[r²SCAN+rVV10] tetragonal Al₂SbAs in P4̄m2, no. 115, substitutional Be impurity at the Al site, ordered phase of the alloy: distance from the Be atom to its nearest neighbour, As (charge 0) = 2.30 Å, displacement of the Be atom from the lattice site (charge 0) = 0.09 Å